{"compound": "cubic ordered Sr0.875Ca0.125", "space_group": "Fm-3m, no. 225", "method": "MACE-MPA-0 (machine-learned potential)", "formation energy from the elements [eV per atom]": 0.01}
{"compound": "rhombohedral CdGa4As4Se(11-20)", "space_group": "R3m, no. 160", "system": "film thickness 4.1 Å", "method": "DFT (PBE)", "calculated minimum direct energy gap [eV]": 1.862}
{"compound": "tetragonal GaAlTeO6(100)", "space_group": "P-421m, no. 113", "system": "film thickness 6.9 Å", "method": "DFT (PBE)", "E_surf [J m⁻²]": 1.10}
{"compound": "tetragonal Li2CdGeSe4", "space_group": "I-42m, no. 121", "system": "In_Cd, 1 in every 5 substituted", "method": "DFT (PBE)", "remark": "doubtful", "substitution energy [eV]": 0.50}
{"compound": "rhombohedral ordered MgS0.5Se0.5(11-20)", "space_group": "R3m, no. 160", "system": "film thickness 8.3 Å", "method": "PBEsol+D3(BJ)", "electron affinity (EA) [eV]": 3.26}
{"compound": "Cu3Ti-type Cu3Sn(100)", "system": "film thickness 8.5 Å", "method": "WC", "vacuum work function [eV]": 4.56}
{"compound": "Ag2Zn", "space_group": "I4/mmm", "system": "Au substituting for Zn, 1 in 9", "method": "PET-OMat-S (machine-learned potential)", "substitution energy [eV]": -0.15}
{"compound": "HfMoP", "space_group": "P-62m", "system": "(10-10) surface, 17.8 Å film", "method": "PET-MAD-S 1.6 (machine-learned potential)", "E_surf [J m⁻²]": 2.36}
{"compound": "monoclinic ordered Ga0.8Al0.2As0.6P0.2Sb0.2", "space_group": "Cm, no. 8", "method": "DFT (PBEsol)", "mean interatomic distance between arsenic and its 4 nearest neighbouring atoms [angstrom]": 2.459, "mean interatomic distance between phosphorus and its 4 nearest neighbouring atoms [angstrom]": 2.389}
{"compound": "FeB-type TiSi", "system": "Mg_Ti, 6.25% Mg-doped", "method": "DFT-LDA", "D(E) averaged from about 0.4 eV below to about 0.4 eV above EF [states/eV per atom]": 0.435}
{"compound": "Al2CO", "space_group": "Ima2", "method": "DFT (PBE)", "lattice constant a [angstrom]": 6.374, "lattice constant b [angstrom]": 6.315, "c-axis lattice parameter [angstrom]": 9.225}
{"compound": "cubic LiPt2", "space_group": "Fd-3m, no. 227", "system": "Bi_Li, 25% Bi-doped", "method": "DFT (PBE)", "D(E) averaged from about 0.4 eV below to about 0.4 eV above EF [states/eV per atom]": 0.499}
{"compound": "monoclinic Mn3VIn2B4", "space_group": "Cm, no. 8", "method": "DFT-LDA", "magnetization M [μB per atom]": 0.11}
{"compound": "tetragonal FeNiB2", "space_group": "I-4m2, no. 119", "method": "DFT (PBE)", "D(E) averaged from about 0.4 eV below to about 0.4 eV above EF [states/eV per atom]": 0.536, "spin polarization around the Fermi energy [%]": -38.42, "max. atomic spin moment ms [μ_B]": 1.019}
{"compound": "hexagonal TiSSe", "space_group": "P63mc, no. 186", "system": "2D sheet, thickness 1 layer", "method": "DFT-LDA", "IP [eV]": 6.39}
{"compound": "rhombohedral MgZr(11-20)", "space_group": "R-3m, no. 166", "system": "film thickness 9.1 Å", "method": "DFT (PBEsol)", "vacuum work function [eV]": 3.45}
{"compound": "hexagonal Mg5Pb", "space_group": "P-62m, no. 189", "system": "Zn_Mg (next to 10 Mg and 2 Pb), 1 in every 30 substituted", "method": "DFT (PBEsol)", "D(E) averaged from about 0.4 eV below to about 0.4 eV above EF [states/eV per atom]": 0.418}
{"compound": "Hf2SnS3Se3", "space_group": "Cm", "system": "sheet, 2 layers", "method": "PBE+D3(BJ)", "conduction-band effective mass [m_0]": 0.37}
{"compound": "Pd2GeSi", "space_group": "Pmc21", "system": "(010) surface, 12.3 Å film", "method": "DFT (PBE)", "vacuum work function [eV]": 4.12}
{"compound": "monoclinic ordered Zr0.5Ti0.5PCl", "space_group": "Pm, no. 6", "method": "DFT-LDA", "conduction-band effective mass [m_0]": 1.63}
{"compound": "trigonal ordered In0.5Ga0.5P(11-20)", "space_group": "P3m1, no. 156", "system": "film thickness 8.0 Å", "method": "HSE06@PBE", "calculated energy band gap [eV]": 2.34, "lab value": "bulk In0.5Ga0.5P (alloy, F-43m): band gap = 1.9 eV (298 K, direct, random alloy (disordered Ga/In))"}
{"compound": "monoclinic In2Ge2O7(110)", "system": "film thickness 5.3 Å", "method": "PET-OMAD-S (machine-learned potential)", "E_surf [J m⁻²]": 1.00}
{"compound": "wurtzite CdS", "method": "HSE06@PBE", "calculated energy band gap [eV]": 2.00, "lab value": "band gap = 2.42 eV (bulk)"}
{"compound": "tetragonal LaSbTe", "space_group": "P4/nmm, no. 129", "system": "v_La^{×}, supercell size: 24 atoms", "method": "optB88-vdW", "remark": "doubtful", "D(E) averaged from about 0.4 eV below to about 0.4 eV above EF [states/eV per atom]": 0.525}
{"compound": "monoclinic Sb2OS2", "space_group": "C2/m, no. 12", "system": "2D sheet, 2L", "method": "SCAN", "electron affinity (EA) [eV]": 3.63}
{"compound": "TiV4Si3", "space_group": "I4/mcm", "method": "DFT-LDA", "remark": "doubtful: it includes the strain energy of another functional's geometry", "formation energy from the elements [eV per atom]": -0.57}
{"compound": "CdI2-type HfSe2", "system": "2D sheet, 2L", "method": "PBE+rVV10L", "electron affinity (EA) [eV]": 5.07}
{"compound": "Hf2NbN3", "space_group": "Immm", "system": "neutral N vacancy (site 1 of 2), 30-atom cell", "method": "DFT (PBEsol)", "average outward displacement of the defect's nearest neighbors [angstrom]": 0.028, "largest host-atom relaxation distance [angstrom]": 0.046}
{"compound": "Ni2SbPS6", "space_group": "P31m", "method": "rev-vdW-DF2", "magnetization M [μB per atom]": 0.18}
{"compound": "rhombohedral ReRu(10-10)", "space_group": "R-3m, no. 166", "system": "film thickness 5.5 Å", "method": "DFT (PBEsol)", "E_surf [J m⁻²]": 3.38}
{"compound": "Ba2TiO4", "space_group": "I4/mmm", "system": "(001) surface, 6.7 Å film", "method": "DFT (PBE)", "IP [eV]": 3.31}
{"compound": "monoclinic TiSnS4", "space_group": "Cm, no. 8", "method": "PBE+D3(BJ)", "D(E) averaged from about 0.4 eV below to about 0.4 eV above EF [states/eV per atom]": 0.197}